Computed values

Crystal	Functional	Remark	Scatter (one standard deviation) among sites beside voids of the barrier for the easiest single jump of N₂ to another position in charge state 0 [eV]
(N₂)_i in a-GaZnO (Ga:Zn = 2:1)	DFT-r2SCAN	a learned potential made the glass; not checked against measurements; a lower hop is often missed; one hop doesn't show how mobile it is	0.45